Simulation summary

zinc-blende SiGe (F-43m), interstitial C, an ordered alloy, charge +1, spin 1/2, about C2v symmetry, nucleus: Ge with 4 Si at 2.38 to 2.40 Å, 3.33 Å from the atom with the most spin, mean of 4 alike by PBEsol on HSE06 geometries (remark: sensitive to the k-mesh; rough, as it's sensitive to the k-mesh; the isotropic part lacks core polarization) => isotropic ⁷³Ge hyperfine coupling a -4.77 MHz, axial ⁷³Ge hyperfine coupling b (A∥ = a + 2b) -1.52 MHz
diamond-cubic germanium (Fd-3m, no. 227), vacancy, at the measured lattice, charge -1, spin 1/2, about Cs symmetry, nucleus: Ge with 4 Ge at 2.45 to 2.49 Å, 2.49 Å from the atom with the most spin, mean of 2 alike by HSE (remark: probably depends on the cell's size; sensitive to the k-mesh; rough, as it's sensitive to the k-mesh; the isotropic part lacks core polarization) => isotropic ⁷³Ge hyperfine coupling a -5.54 MHz, axial ⁷³Ge hyperfine coupling b (A∥ = a + 2b) -2.27 MHz